Simulation summary

transition-state theory with Eckart tunneling on ωB97M-V//ωB97X-D3(BJ) predicts that the gas-phase reaction Hf(MeCp)2(CH3)2 + Si(OH)(NH2)3 → Hf(OSi(NH2)3)(MeCp)2(CH3) + CH4 (second reactant: a molecular model of a silanol on nitride; surface modeled: silicon nitride) (remark: not checked against measurements) has a log10 per-collision reaction probability (HPL, 100 °C) of -9.5, a log10 per-collision reaction probability (HPL, 200 °C) of -9.3, a log10 per-collision reaction probability (HPL, 300 °C) of -9.2 and a log10 per-collision reaction probability (HPL, 400 °C) of -9.1. transition-state theory with Eckart tunneling on ωB97M-V//ωB97X-D3(BJ) predicts that the vapor-phase protolysis CpRh(CH2=CH2)2 + CH3SH → Rh(C2H4)2(CH3S) + CpH (remark: this method missed its lab check on rates; part of the path wasn't followed, so the barrier may be higher) has a log10 per-collision reaction probability (HPL, 100 °C) of -21.3, a log10 per-collision reaction probability (HPL, 200 °C) of -18.0, a log10 per-collision reaction probability (HPL, 300 °C) of -15.7 and a log10 per-collision reaction probability (HPL, 400 °C) of -14.2. transition-state theory with Eckart tunneling on ωB97M-V//ωB97X-D3(BJ) gives the gas-phase abstraction Ru(MeCp)2 + O → Ru(cyclo[C(CH2)CHCHCHCH])(MeCp) + OH (remark: not checked against measurements; a lower saddle may exist) a log10 per-collision reaction probability (HPL, 100 °C) of -3.6, a log10 per-collision reaction probability (HPL, 200 °C) of -3.4, a log10 per-collision reaction probability (HPL, 300 °C) of -3.3 and a log10 per-collision reaction probability (HPL, 400 °C) of -3.2. transition-state theory with Eckart tunneling on ωB97M-V//ωB97X-D3(BJ) predicts that the gas-phase protolysis MoO2(NH2)Cl + NH3 → MoO2(NH2)2 + HCl (remark: this method missed its lab check on rates) has a log10 per-collision reaction probability (HPL, 100 °C) of -12.4, a log10 per-collision reaction probability (HPL, 200 °C) of -10.7, a log10 per-collision reaction probability (HPL, 300 °C) of -9.6 and a log10 per-collision reaction probability (HPL, 400 °C) of -8.8.